{"compound": "wurtzite ZnO", "space_group": "P63mc", "system": "Ag on Zn's site next to Mg on Zn's site, charge +1, spin 1, about C1 symmetry, nucleus: Zn with 4 O at 1.95 to 2.01 Å, 3.41 Å from the atom with the most spin", "method": "DD-PBE0 on HSE06 geometries", "⁶⁷Zn electric quadrupole coupling e²qQ/h [MHz]": 11.4, "atomic spin population (Voronoi partitioning) [electrons]": 0.005}